At the BLYP level, RhAuO2 [R-3m] (applied [1-100]–[0001] shear of +5.4%) (remark: doubtful) shows a harmonic average of the effective mass of holes over crystal directions of 2.099 m_e.
According to r²SCAN, Al3Co2W3 [P-62m] (+1.2% isotropic strain within the (11-20) plane) has a (11-20) out-of-plane strain of -1.396 %.
At the N12 level, AlPd6Sb [Amm2] (remark: doubtful: it includes the strain energy of another functional's geometry) shows an energy difference ΔE with respect to the P4/mmm ordered configuration of 2.417 meV atom⁻¹.
At the WC level, lutetium sesquioxide [R-3c] shows a theoretical direct gap E_g,dir of 3.952 eV. In the lab, Lu2O3 (cubic, Ia-3) shows a band gap of 5.8 eV.
According to DD-r2SCANH, Sn2H2Cl4 [P2_1/c] has a theoretical direct gap E_g,dir of 5.705 eV.
According to HSE06, tritin tetraoxide [P2_1/c] (+3% isotropic strain within the (100) plane) has a theoretical direct gap E_g,dir of 3.044 eV.
According to MACE-MPA-0 (machine-learned potential), B-ditantalum pentoxide [C2/c] (uniaxial [100] strain of -1.5%) has an E(ε) − E(0) of 2.032 meV atom⁻¹ and a σ (uniaxial, tension positive) of -3.514 GPa.
According to SOGGA, Hf6C3N [C2] has a density of states within about 0.2 eV of the Fermi energy of 0.407 states/eV per atom.
At the vdW-DF2 level, diarsenic tritelluride [C2/m] (remark: doubtful: a label or description may not fit the structure that was computed) shows a polycrystalline shear modulus in the Voigt-Reuss-Hill approximation of 11.82 GPa and an E_VRH of 30.52 GPa.
According to PET-OMat-S (machine-learned potential), Cu4Ni [I4/mmm] (remark: without LO-TO splitting) has an ω_max(Γ) of 265 cm^-1.
According to AM05, NiPt7 [Fm-3m] (spin-paired calculation) has an atomic volume of 14.4 Å³ per atom.
At the HSE06 level, GaIn2As3 [C2/m] (pressurized to 3 GPa) shows a density of states within about 0.4 eV of the Fermi energy of 0.243 states/eV per atom.